According to PBE, a sheet of nickel oxide (under an in-plane biaxial strain of +2%) has a lowest optical phonon frequency at Γ (imaginary shown as negative) of 271.7 cm⁻¹.